Calculated properties

1. La17YSc6O36 (P1): HSE06 formation energy -3.6 eV per atom